DFT (LDA) run on (110)-oriented 3C-SiC surface (space group #216), 9.2 Å layer with hydrogen surface passivation finished: ionization potential = 5.26 eV